Computed values

crystal, system, theory, remark, result
amorphous In-Ga-Zn-O (In:Ga:Zn = 5:1:3), "O atom (bonded to 2 In, 1 Ga and 1 Zn at 1.93 to 2.37 Å), defect-free, quenched sample 4", r2SCAN with semicore states, such values missed their lab check; a learned potential made the glass, oxygen-17 quadrupolar coupling C_Q -2.06 MHz
clean MgO(100) slab, "N atom (bonded to H and 2 C, and to Mg of the surface) of intact adsorbed HNMe2, coverage 0.71 per nm²", r2SCAN on r2SCAN+rVV10 geometries, -, "ground-state QTAIM charge of N -1.17 e; N Bader charge (core-hole state, incl. hole charge) -1.19 e; gain in QTAIM electron population of the adsorbate due to the core hole (exaggerates the charge transfer) 0.10"
gaseous PbCl4⁻, "doublet, anion of: lead tetrachloride", ωB97X-D3(BJ), -, zero-point vibrational energy 0.082 eV; harmonic frequency of the softest vibrational mode 44 cm^-1; maximum harmonic vibrational wavenumber 275 cm^-1
"surface reaction Ru(CO)3_ads → Ru(CO)2_ads + CO_ads on RuAl(100), Al termination", -, optB88-vdW//rev-vdW-DF2, the same calculation in rev-vdW-DF2 missed its lab check, forward activation barrier from the adsorbed reactant 1.52 eV